HSE gives RbCu2TaSe4 in Ama2 a computed minimum vertical gap between the valence and conduction bands of 2.59 eV.
r²SCAN predicts that Cu4TiS4 in I-42m has an energy to release solid elemental sulfur of 0.90 eV per S atom and a first-step mass loss due to S release of 14.9 %.
r²SCAN+U gives NiAl2GeO6 in #146 a K_0 of 239 GPa.
rev-vdW-DF2 gives GeAs4Te7 in #2 a volume per atom of 29.1 Å³ per atom.
r²SCAN gives VRhSb in #216 a volume per atom of 18.6 Å³ per atom.
r²SCAN predicts that Ba2MnSi2O7 in P-421m has a formation energy of -3.04 eV/atom.
a fit to the RPA's screening (on r²SCAN's bands) predicts that RbK2As7 in P-1 has a screening parameter μ of 1.11 Å⁻¹.
r²SCAN gives ThOsIrBeSi in #11 (spin-unpolarized) a density of 13.18 g/cc, an atomisation energy per atom of 6.71 eV/atom and a N(E_F) of 0.66 per eV per atom.
r²SCAN+rVV10 gives KRuO3 in #167 a formation energy of -1.43 eV/atom.
GGA-PBE gives AgAsS2 in #9 a net magnetic moment μ of 0.00 μB/atom.
GGA-PBE predicts that Na2Be5P4 in #115 has a formation energy of -0.37 eV/atom.
r²SCAN+U gives SrNiOsO6 in #149 a formation energy of -1.66 eV/atom.
HSE predicts that MgS2O6 in #148 has a computed band gap of 6.68 eV.
r²SCAN+rVV10 predicts that RbScTiO4 in #2 has a shear modulus μ of 35 GPa and an elastic modulus (E) of 92 GPa.
r²SCAN gives Ti3FeIr4B2 in P4/mbm a highest magnetic moment on any atom of 1.44 μB, a saturation magnetic polarisation J_s of 0.00 T, a magnitude of the spin polarization at the Fermi level of 0.0 % and a lowest energy among non-FM spin configurations, referenced to FM of -9 meV per magnetic atom.
r²SCAN gives Cs7PdP2 in Cmcm a formation energy of -0.29 eV/atom.
r²SCAN gives U2TaC3 in P-6m2 a density of 14.27 g/cc, a formation energy with respect to competing phases of 3 meV/atom, an atomisation energy per atom of 7.44 eV/atom and a N(E_F) of 0.78 per eV per atom.
r²SCAN+rVV10 gives LiSrBi in #62 a volume per atom of 28.6 Å³ per atom.
GGA-PBE gives TaOs in Pmma a net magnetic moment μ of 0.00 μB/atom.
r²SCAN+D3 predicts that Cd(OH)2·H2O in #31 has a density of 3.95 g/cc and a formation energy with respect to competing phases of 8 meV/atom.
r²SCAN gives La2NiAu in #38 a volume per atom of 25.6 Å³ per atom.
r²SCAN with spin-orbit coupling gives kesterite Cu2ZnSiTe4 a bandgap computed using r2SCAN with SOC of 0.58 eV. In experiments on Cu2ZnSiTe4 (stannite, I-42m), the band gap is 1.47 eV (300 K, direct).
GGA-PBE gives tetragonal spinel ZnMn2O4 a net magnetic moment μ of 0.00 μB/atom.
GGA-PBE gives Cu4NiSi2S7 in #5 a density of 3.98 g/cc, a formation energy with respect to competing phases of 26 meV/atom, an atomisation energy per atom of 3.96 eV/atom and a N(E_F) of 0.42 per eV per atom.